Simulation summary

Task: estimate the ωB97M-V/SMD//B3LYP-D4 result for the first transition state in the aqueous cleavage of the Hf-O bond of Hf(OH)3-OZr(OH)3 (a cluster model of doped or mixed HfO2) by F⁻ (3 further explicit waters, etchant at 1 mol/L, a path on which the metal first binds the new group; at this point: Hf-F forms).
Answer: Wiberg index of the scissile Hf–O bond to the leaving group 0.46